monoclinic Ba10Ir3O20 in C2 / PBEsol / largest atomic moment: 1.02 μB / magnetisation: 0.00 T / lead of parallel spins over the best other order: -65 meV per magnetic atom
orthorhombic K6OSe2 in Cmce / r2SCAN / formation energy: -1.22 eV/atom
hexagonal CoH in P63/mmc / r2SCAN / shear modulus: 115 GPa / Young's modulus: 294 GPa
PtInSi2 in P21/m / r2SCAN / volume: 19.0 Å³/atom